NbMnSi in P-62m by PBE => net moment 0.23 μB per atom
Mg3MnO4 in Pm-3m, +2% biaxial strain in the (001) plane by PBEsol => net moment 0.00 μB per atom
AgCo7O8 in R-3m by PW91 => net moment 0.02 μB per atom
half-Heusler CoMnSb in F-43m by LDA => net moment 1.00 μB per atom [measured: saturation moment per atom 1.4 μB (C1b)]
VTaSe4 in Cmmm by r2SCAN+rVV10 => net moment 0.31 μB per atom
Cr2O3 in R-3c, at 10 GPa by rev-vdW-DF2 => net moment 0.00 μB per atom
MnAs in P6_3/mmc, on the lattice of MnSb by PBEsol => net moment 1.68 μB per atom [measured: unstrained MnAs (phase not stated): saturation moment per atom 1.7 μB (low-temperature saturation value)]
ScMn2O5 in Cmcm by r²SCAN => net moment 0.88 μB per atom
CoCu in R-3m by PBE => net moment 0.79 μB per atom
NaMo2O4 in I4_1/amd by PBE => net moment 0.00 μB per atom
Co4InGa in P-6m2 by PBEsol => net moment 0.64 μB per atom
CaCoNiAs2 in I-4m2, -1% biaxial strain in the (110) plane by LDA => net moment 0.09 μB per atom